Al3Co3Nb2TaLi3 (P1) by GGA-PBEsol -> ΔHf -0.19 eV atom⁻¹
Ga4Cu3NiCa2 (P-4m2) by GGA-PBEsol -> ΔHf -0.35 eV atom⁻¹
GaCdIr2 (Fm-3m) by DFT-LDA -> ΔHf -0.03 eV atom⁻¹
HgCd5S5Te (P3m1) by revTPSS (remark: doubtful: it includes the strain energy of another functional's geometry) -> ΔHf -0.43 eV atom⁻¹
ZnTlI3 (C2/m) by DFT-LDA -> ΔHf -0.84 eV atom⁻¹
Cd4OS3 (Pmn2_1) by GGA-PBEsol -> ΔHf -0.71 eV atom⁻¹
SnSSe (Ima2) by RPA@r2SCAN -> ΔHf -0.40 eV atom⁻¹
Ni2V2Si3Ge (P4mm) by RPA@r2SCAN -> ΔHf -0.13 eV atom⁻¹
Cs6AgAuSe2 (P-6m2) by AM05 -> ΔHf -0.65 eV atom⁻¹
Pt6Co5 (Immm) by PET-OMat-S (machine-learned potential) -> ΔHf -0.01 eV atom⁻¹
Bi2TaYO8 (Imm2) by GGA-PBEsol -> ΔHf -2.12 eV atom⁻¹
TiScP2 (R-3m) by DFT-LDA -> ΔHf -1.41 eV atom⁻¹
HgCd3S2Se2 (R3m) by r²SCAN -> ΔHf -0.63 eV atom⁻¹
Sn3PbTeSe3 (Amm2) by WC (remark: doubtful: it includes the strain energy of another functional's geometry) -> ΔHf -0.40 eV atom⁻¹
Pt3Ni2CuAl6 (Cmmm) by vdW-DF-C09 -> ΔHf -0.70 eV atom⁻¹
MoTa5 (P-3m1) by MACE-MPA-0 (machine-learned potential) -> ΔHf -0.05 eV atom⁻¹
ZrIn6 (Fm-3m) by PET-MAD-S 1.6 (machine-learned potential) -> ΔHf -0.20 eV atom⁻¹
SrPbW2S8 (I-4) by WC (remark: doubtful: it includes the strain energy of another functional's geometry) -> ΔHf -0.77 eV atom⁻¹
tetradymite-type Sb2SeTe2 (R-3m) by PET-OMAD-S+D3(BJ) (machine-learned potential) -> ΔHf -0.18 eV atom⁻¹
Ti3Te4 (C2/m) by DFT-LDA (remark: doubtful: it includes the strain energy of another functional's geometry) -> ΔHf -0.75 eV atom⁻¹
IrLaC2 (P4_1) by optPBE-vdW (remark: doubtful: it includes the strain energy of another functional's geometry) -> ΔHf -0.42 eV atom⁻¹
Cu4CaP2 (Cmmm) by MS2 (remark: doubtful: it includes the strain energy of another functional's geometry) -> ΔHf -0.36 eV atom⁻¹
Ba2Ag4CuGe3 (P-4m2) by WC (remark: doubtful: it includes the strain energy of another functional's geometry) -> ΔHf -0.26 eV atom⁻¹
Ti5Pd2 (I4/mmm) by r²SCAN -> ΔHf -0.28 eV atom⁻¹